Simulation summary

AlRu (Pm-3m), random substitution of aluminum by tungsten, Al-site fraction 12%, overall site fraction 6.1/100 by LDA on PBEsol geometries → density of states at the Fermi level 0.65 states/(eV atom)